DFT results

LuWO₄ (P2/c)
functional: r2SCAN+rVV10
net magnetic moment: 0.00 μB per atom

YCuSn₂ (P4/nmm)
functional: DFT-r2SCAN
net magnetic moment: 0.00 μB per atom

Sc₆Sb₅Se (C2/m)
functional: r2SCAN+rVV10
net magnetic moment: 0.00 μB per atom

MnCo₃Si₄ (R3)
functional: DFT-r2SCAN
net magnetic moment: 0.25 μB per atom

CsEuAsS₃ (P2₁/c)
functional: r2SCAN+rVV10
remark: the magnetic order is undecided
net magnetic moment: 1.17 μB per atom

Nb₂VC₂ (R-3m)
functional: DFT-r2SCAN
net magnetic moment: 0.00 μB per atom

PrHf₂F₁₁ (Ibam)
functional: DFT-r2SCAN
remark: 4f moments left out
net magnetic moment: 0.00 μB per atom

eta-carbide-type Ti₃Cu₃O
functional: DFT-r2SCAN
net magnetic moment: 0.20 μB per atom

FeAlTeO₆ (P-31c)
functional: DFT-HSE06
net magnetic moment: 0.00 μB per atom

La4Pt3Te (Cmcm)
functional: DFT-r2SCAN
net magnetic moment: 0.00 μB per atom

KLiSi₂O₅ (P2₁)
functional: DFT-r2SCAN
net magnetic moment: 0.00 μB per atom

Ba8CdZn15O24 (Fmm2)
functional: r2SCANh
net magnetic moment: 0.00 μB per atom

Y₃Te₂S (C2/m)
functional: r2SCAN+rVV10
net magnetic moment: 0.00 μB per atom

TiNbGa (P63/mmc)
functional: DFT-r2SCAN
net magnetic moment: 0.00 μB per atom

Li₃Cu₇P₄ (R3m)
functional: DFT-r2SCAN
net magnetic moment: 0.00 μB per atom

HfZr₃N₄ (Cmmm)
functional: DFT-r2SCAN
net magnetic moment: 0.00 μB per atom

BaSiN₂ (Cmce)
functional: DFT-r2SCAN
net magnetic moment: 0.00 μB per atom

LuRhO₃ perovskite
functional: DFT-r2SCAN
net magnetic moment: 0.00 μB per atom

La₂CCl (R-3m)
functional: DFT-r2SCAN
net magnetic moment: 0.00 μB per atom

FeGaGe (I4mm)
functional: DFT-r2SCAN
net magnetic moment: 0.00 μB per atom

dolomite-type MgCd(CO₃)₂ (R-3)
functional: r2SCAN+rVV10
net magnetic moment: 0.00 μB per atom

Zr₈O₃N (C2/m)
functional: DFT-r2SCAN
net magnetic moment: 0.00 μB per atom

chalcopyrite copper aluminum diselenide
functional: r2SCAN+rVV10
net magnetic moment: 0.00 μB per atom

Ba₅Ga₅Sn (P-6m2)
functional: DFT-r2SCAN
net magnetic moment: 0.00 μB per atom